With HSE06 hybrid DFT, we obtain for a (110) slab of RuNi2Cu2Al5 (around 8 Å in thickness, indices relative to the ordered structure's axes, outermost Al exchanged for In) an average DOS within approximately ±0.2 eV of the Fermi level of 0.336 states/eV per atom.
Calculations on the (11-20) surface of BaMgCu2 (R-3m) (6.8 Å film) with HSE12s (remark: doubtful) yield an average DOS within approximately ±0.2 eV of the Fermi level of 0.451 states/eV per atom.